Calculated properties

Within HSE12s, the (1 1 0) surface plane of Hf2Pt3Pd intermetallic (P4mm) (7.2 Å slab) (remark: doubtful: it includes the strain energy of another functional's geometry) is found to have a surface energy σ of 1.54 J/m2.

The (1 0 0) surface plane of cobalt aluminum germanide CoAlGe (P4/nmm) (9.7 Å slab) was studied in SOGGA, where its calculated band gap equals 0.00 eV.

Within PET-OMat-S (machine-learned potential), Ta5Nb2Ni6 intermetallic (R-3m) (remark: without LO-TO splitting) is found to have a highest phonon wavenumber at q = 0 (without LO–TO splitting) of 331 1/cm.

The (1 1 0) surface plane of AgCu3 intermetallic (P4/mmm) (11.4 Å slab) was studied in DFT-PBEsol, where its surface energy σ equals 1.49 J/m2.

Cl substituting for Se in PbSe2 (I4/mcm) (1 in 16) was studied in DFT (LDA), where its calculated HOMO-LUMO gap equals 0.000 eV.

Within DFT-r2SCAN, Sb substituting for Mo in scheelite-type SrMoO4 (I41/a) (1 in 4) is found to have a calculated widest gap in the density of states around EF of 3.914 eV and a calculated HOMO-LUMO gap of 0.000 eV.

Within PBEsol+DMFT, a thin film exposing the (010) face of IrCo intermetallic (t_film ≈ 8 Å, surface ∥ parent {0001}_hex, Pt replacing the outermost Co) is found to have a largest paramagnetic-state d-shell local moment at long times of 0.592 μ_B, a largest instantaneous d-electron local moment of 1.581 μ_B and a quasiparticle mass renormalisation of 1.383.

A Nb substitutional on Ti (Nb_{Ti}) (site 2 of 2) in Ti4SnPN2 (P-6m2) (1 in every 16 substituted) was studied in DFT (LDA), where its D(E) averaged from about 0.4 eV below to about 0.4 eV above EF equals 0.532 states/eV per atom.

Within DFT-PBEsol, a Pd substitutional on Cu (Pd_{Cu}) in Ca4Cu intermetallic (Pm-3m) (1 in every 8 substituted) is found to have a D(E) averaged from about 0.4 eV below to about 0.4 eV above EF of 0.986 states/eV per atom.

Within SG4, the cobalt hafnium zirconium silicide Co6Hf2ZrSi6 (C2/m) is found to have a D(E) averaged from about 0.4 eV below to about 0.4 eV above EF of 0.568 states/eV per atom.

A neutral missing Al atom (V_{Al}) (14-fold site) in MnCo2Al3 intermetallic (P4/mmm) (24-atom supercell, referenced to the pure elements) was studied in DFT-r2SCAN (remark: doubtful: it includes the strain energy of another functional's geometry), where its defect formation enthalpy ΔHf equals 2.86 eV.

TiNi7 intermetallic (Fm-3m) was studied in HISS (remark: doubtful: the cells may be in different spin or electronic states, so their differences needn't come from the stated change), where its D(E) averaged from about 0.4 eV below to about 0.4 eV above EF equals 0.271 states/eV per atom and its spin polarization around the Fermi energy equals 8.95 %.

BaPt2Au3 (P6/mmm) was studied in PET-OMAD-S (machine-learned potential), where its average volume per atom equals 20.4 A^3/atom.

V4Mo5 intermetallic (C2/m) was studied in vdW-DF2, where its D(E) averaged from about 0.4 eV below to about 0.4 eV above EF equals 0.800 states/eV per atom.

Al substituting for Ga (site 4 of 4) in HgGa4Sb4Se (R3m) (1 in 16) was studied in DFT-PBEsol, where its calculated HOMO-LUMO gap equals 0.000 eV.

Within PET-MAD-S 1.6 (machine-learned potential), WPd5Cu4 (P4/mmm) is found to have a compression modulus of 165 GPa.

The (10-11) surface plane of V4Cr2Mn3 intermetallic (P-3m1) (12.6 Å slab) was studied in DFT-HSE06, where its WF equals 3.79 eV.

A neutral S-on-Se antisite (S_{Se}) (site 1 of 4) in Hf2TiS2Se4 (P3m1) (36-atom supercell, referenced to the pure elements) was studied in DFT (LDA) (remark: doubtful: it includes the strain energy of another functional's geometry), where its defect formation enthalpy ΔHf equals -0.54 eV.

Within DFT-PBEsol, a Mo substitutional on Ta (Mo_{Ta}) (site 5 of 7) in tantalum tungsten carbide Ta7WC4 (Pm) (1 in every 14 substituted) is found to have a D(E) averaged from about 0.4 eV below to about 0.4 eV above EF of 0.342 states/eV per atom.

A thin film exposing the (100) face of TiCo2Al2 intermetallic (ca. 11 Å thick, outermost aluminum exchanged for germanium) was studied in DFT-HSE06, where its D(E) averaged from about 0.2 eV below to about 0.2 eV above EF equals 0.303 states/eV per atom, its spin polarization around the Fermi energy equals 22.96 % and its highest spin moment of any atom equals 1.845 μ_B.

A nanosheet of SbSeCl (R-3m) (number of layers: 1) was studied in DFT (LDA), where its hole eff. mass (directional harmonic avg.) equals 0.893 m₀.

Within DFT-r2SCAN, the magnesium lanthanum iridium oxide MgLa2IrO6 (P21/c) is found to have a shortest interatomic contact of 1.999 Å.

Within AM05, Mo6CuPt intermetallic (Pm-3) is found to have a compression modulus of 279 GPa.

The (11-20) surface of BeCd3S2Te2 (R3m) (10.5 Å film) was studied in HSE12 (remark: doubtful: it includes the strain energy of another functional's geometry), where its surface energy σ equals 0.24 J/m2.